First-principles data

formula, symmetry, functional, volume [Å³ per atom]
orthorhombic Sc2AlInN4, No. 65, PBE, 11.2